Calculated properties

DFT (PBEsol) run on monoclinic Sn4Ge5Si7 (Cm), neutral germanium-on-silicon antisite (site 3 of 7), 32-atom cell finished: electronic density of states near the Fermi level (within about 0.4 eV) = 0.093 states/eV per atom
DFT (PBEsol) run on triclinic Ba4Sn3GeO12 (P1) finished: formation energy per atom = -2.23 eV/atom
DFT (r2SCAN) run on tetragonal NbCo2Al3 (P4/mmm), neutral missing aluminum atom (4-fold site), 24-atom cell finished: electronic density of states near the Fermi level (within about 0.4 eV) = 0.422 states/eV per atom
DFT (r2SCAN) run on tetragonal NbPt6Ga (P4/mmm), neutral missing gallium atom, 32-atom cell finished: average outward relaxation of the first-neighbor shell around the defect = -0.015 Å, maximum displacement of a host atom from its unrelaxed position = 0.059 Å
DFT-LDA run on Ba2Ti3Se8 (C2/m), (110) surface, 19.8 Å film finished: electron affinity (EA) = 4.09 eV
hybrid DFT (HSE06) run on tetragonal Ru4PdSi5(110) (P4/mmm), 8.3 Å film finished: electronic density of states near the Fermi level (within about 0.2 eV) = 0.304 states/eV per atom
MACE-MPA-0 (machine-learned potential) run on orthorhombic Co5GaB2 (Immm) finished: shear modulus (VRH average) = 78.31 GPa, Young's modulus E in the Hill approximation = 208.9 GPa, Poisson's ratio (Voigt–Reuss–Hill average) = 0.334, v_L (polycrystal) = 6.254 km/s, isotropic aggregate V_S = 3.122 km/s, Θ_D (elastic) = 484.5 K
hybrid DFT (HSE06) run on YbPtSb (F-43m), (110) surface, 11.5 Å film finished: electronic density of states near the Fermi level (within about 0.2 eV) = 0.537 states/eV per atom
r2SCAN+D3(BJ) run on tetragonal MnRuSe2 (P-4m2), atomically thin sheet, 2 layers (remark: doubtful) finished: magnetic moment per atom = 0.51 μB per atom
DFT (r2SCAN) run on Bi3SbTe6 (P21/m), (010) surface, 8.6 Å film finished: electron affinity (EA) = 4.02 eV
DFT (PBEsol) run on Zr2TiRuN4 (P21/m), (100) surface, 10.2 Å film finished: surface energy γ = 2.39 J/m^2
DFT (r2SCAN) run on monoclinic Y3Co2Sn3 (C2/m) finished: volume = 22.2 Å^3/atom